Simulation summary

Calculations on Na2Te(010) surface [Pnma, orthorhombic] (4.8-Å-thick slab) with GGA-PBE yield an ionization potential of 3.81 eV.

Calculations on MgSiP2(010) surface [Pna2_1, orthorhombic] (4.0-Å-thick slab) with HSE yield an ionization potential of 6.41 eV.

Calculations on TlBiSSe(100) surface [C2/m, monoclinic] (7.5-Å-thick slab) with rev-vdW-DF2 yield an ionization potential of 4.51 eV.

With r²SCAN, we obtain for a sheet of InSbSe2Te (remark: doubtful) an ionization potential of 5.87 eV.